Calculated properties

Task: estimate the r²SCAN+rVV10 result for C20H20I2N8 (space group P-1).
Answer: mean Bader charge (H) 0.12 e

Task: estimate the r²SCAN with HSE06 band edges result for a magnesium atom occupying a copper lattice site (Mg<sub>Cu</sub>) in BaCu<sub>2</sub>O<sub>2</sub> (space group I4<sub>1</sub>/amd, tetragonal) (remark: further charges may be stable).
Answer: transition level below conduction band (+1/0) 0.02 eV

Task: estimate the r²SCAN + spin-orbit coupling result for Fe4Ir (space group I4/m).
Answer: orbital moments (spins along c, Fe) 0.082 μB, orbital moments (spins along c, Ir) 0.071 μB, orbital moments (spins along a, Fe) 0.074 μB and orbital moments (spins along a, Ir) 0.071 μB

Q: What does r²SCAN + spin-orbit coupling give for BiInS<sub>2</sub> (space group R-3m, rhombohedral) (remark: The undoped crystal's own electrons and holes change the coefficient by 10 μV/K or more up to 10²¹ per cm³ at 300 K, up to 10²¹ at 600 K and up to 10²¹ at 900 K, and the second set's often at heavier doping and lower temperature too. Those values, of which some even have their sign reversed, hang on the overlap, and on giving electrons and holes the same relaxation time. r2SCAN can close a real gap. HSE06 gives these bands no gap)?
A: The undoped Seebeck coefficient (a, 300 K) is -1 μV/K.

Q: What does r²SCAN + spin-orbit coupling give for MnCoP2 (space group Pmc21)?
A: The orbital moments (spins along a, Mn) is 0.022 μB, the orbital moments (spins along a, Co) is 0.014 μB, the orbital moments (spins along b, Mn) is 0.018 μB and the orbital moments (spins along b, Co) is 0.012 μB.

Task: estimate the HSE06 + spin-orbit coupling result for a Ge/GaPSb (Sb content 37.5%) heterostructure, coherently strained to (110)-oriented Ge (remark: this method failed a lab check: barrier for electrons).
Answer: electron barrier from the first layer into the second 0.327 eV

Task: estimate the r²SCAN+rVV10 result for La<sub>6</sub>OsCl<sub>11</sub> (space group C2/m, monoclinic).
Answer: formation energy -2.43 eV/atom

Task: estimate the r²SCAN result for AgCuHgSiS<sub>4</sub> (space group I-4, tetragonal).
Answer: field gradient Vzz (Ag) 0.00 ×10²¹ V/m² and field gradient Vzz (Hg) 19.8 ×10²¹ V/m²

Task: estimate the r²SCAN + spin-orbit coupling result for Mn6AlSi (space group P4/mmm).
Answer: magnetic anisotropy constant 1.47 MJ/m³ and magnetic anisotropy field 11 T

Task: estimate the r²SCAN+rVV10 result for Cu2HgSiTe2Se2 (space group Fmm2).
Answer: quadrupole coupling size (Hg) 167 MHz, highest NQR line (Hg) 87.0 MHz and field gradient's asymmetry (Si) 0.55

Task: estimate the HSE06 result for Tl<sub>2</sub>CrCl<sub>3</sub>F (space group Cmmm, orthorhombic).
Answer: calculated least direct gap 2.38 eV and calculated band gap with spin-orbit coupling 1.97 eV

Q: What does r²SCAN+rVV10 with HSE06 band edges give for a film of YVO<sub>4</sub>(100) on PbS(111) (remark: this method missed its lab check)?
A: The conduction offset (film less substrate) is -0.06 eV.

Task: estimate the HSE06 + spin-orbit coupling result for valence-band holes in BaSrOTe (space group P4/nmm, tetragonal).
Answer: Seebeck coefficient at 900 K (doping 1e+18 per cm³) 716 μV/K, Seebeck coefficient at 900 K (doping 1e+19 per cm³) 517 μV/K, Seebeck coefficient at 900 K (doping 1e+20 per cm³) 322 μV/K and Seebeck coefficient at 900 K (doping 1e+21 per cm³) 147 μV/K

Task: estimate the r²SCAN+rVV10 with HSE06 band edges result for a cadmium interstitial (Cd<sub>i</sub>) in MgCd<sub>3</sub>Te<sub>4</sub> (space group Amm2, orthorhombic) (in the growth that favours it most) (remark: further charges may be stable).
Answer: formation energy with Fermi level in mid gap 0.94 eV

Task: estimate the r²SCAN result for chalcopyrite NaPN<sub>2</sub> (remark: signs depend on the cell's orientation).
Answer: Pockels coefficient (r63) -0.49 pm/V

Q: What does HSE06 + spin-orbit coupling give for valence-band holes in Ba<sub>3</sub>TiSn<sub>2</sub>O<sub>9</sub> (space group P-3m1, trigonal)?
A: The Seebeck coefficient at 900 K (doping 1e+18 per cm³) is 841 μV/K, the Seebeck coefficient at 900 K (doping 1e+19 per cm³) is 643 μV/K, the Seebeck coefficient at 900 K (doping 1e+20 per cm³) is 445 μV/K and the Seebeck coefficient at 900 K (doping 1e+21 per cm³) is 248 μV/K.

Q: What does r²SCAN give for Zr<sub>2</sub>MnIn (space group Pmma, orthorhombic)?
A: The energy above hull is 104 meV/atom, the states at Fermi level is 0.35 per eV per atom and the unenhanced Sommerfeld coefficient is 3.32 mJ/(mol K²).

Task: estimate the r²SCAN result for anorthite (CAS2) (space group P-1, triclinic).
Answer: hole Frohlich coupling 14.6

Task: estimate the r²SCAN result for Hf<sub>5</sub>Ni<sub>2</sub>Ir (space group I4/mcm, tetragonal).
Answer: quadrupole coupling size (Ir) 54.0 MHz and highest NQR line (Ir) 27.0 MHz

Q: What does r²SCAN + spin-orbit coupling give for MnCo<sub>2</sub>PtN (space group P4/mmm, tetragonal)?
A: The orbital moments (spins along c, Mn) is 0.015 μB, the orbital moments (spins along a, Mn) is 0.011 μB and the orbital moments (spins along a, Co) is 0.050 μB.

Q: What does r²SCAN + spin-orbit coupling give for Fe<sub>2</sub>Rh<sub>6</sub>Pd (space group C2/m, monoclinic)?
A: The magnetic anisotropy constant is 0.95 MJ/m³ and the magnetic anisotropy energy is 0.36 meV per magnetic atom.

Q: What does r²SCAN give for Ir-193 Moessbauer spectrometry of La<sub>3</sub>MgIr (space group P-1, triclinic)?
A: The quadrupole splitting (Ir) is 4.67 mm/s, the field gradient Vzz (Ir) is 27.2 ×10²¹ V/m² and the field gradient's asymmetry (Ir) is 0.85.

Task: estimate the HSE06 result for CoRhTaO<sub>6</sub> (space group P4<sub>2</sub>nm, tetragonal).
Answer: calculated least direct gap 1.10 eV

Task: estimate the r²SCAN+rVV10 result for a Si(111)/PtS<sub>2</sub>(0001) stack.
Answer: work of separation 0.89 J/m² and interface dipole -1.09 eV